First-principles data

## C22H18N4O2 (P-1)
r2SCAN+rVV10 shifted to the HSE06 gap results
refractive index extrapolated to infinite wavelength: 1.88
ε_∞: 3.53
refractive index at 589 nm: 1.99
long-wavelength Δn: 0.391
double refraction for 589 nm light: 0.525
optical absorption edge at 1 μm⁻¹ (direct transitions only): 2.46 eV

## PbTl2Te2 (R-3m, #166)
r2SCAN+rVV10 shifted to the HSE06 gap results
refractive index extrapolated to infinite wavelength: 4.38
ε_∞: 19.2
refractive index at 589 nm: 7.29
long-wavelength Δn: 0.148
double refraction for 589 nm light: 0.551
optical absorption edge at 1 μm⁻¹ (direct transitions only): 1.43 eV

## PuRhBaO6 (P-31c, #163)
r2SCAN shifted to the HSE06 gap results
refractive index extrapolated to infinite wavelength: 2.50
ε_∞: 6.24
refractive index at 589 nm: 2.58
long-wavelength Δn: 0.494
double refraction for 589 nm light: 0.423
optical absorption edge at 1 μm⁻¹ (direct transitions only): 1.86 eV

## Ca6Te5Se (C2/m, #12)
r2SCAN+rVV10 shifted to the HSE06 gap results
refractive index extrapolated to infinite wavelength: 2.41
ε_∞: 5.79
refractive index at 589 nm: 2.57
long-wavelength Δn: 0.001
double refraction for 589 nm light: 0.001
optical absorption edge at 1 μm⁻¹ (direct transitions only): 3.33 eV